Computed values

Compound  Space group  Method  Remark  E_f [eV per atom]
Ba2AgCu  #160  r²SCAN  -  -0.13
HgTlF6  #2  SOGGA  doubtful: it includes the strain energy of another functional's geometry  -1.38
MgYCo2Cu2  Imm2  r²SCAN-L  -  -0.19
Cu2ZnIn2Se4S  #8  MACE-MPA-0 (machine-learned potential)  -  -0.51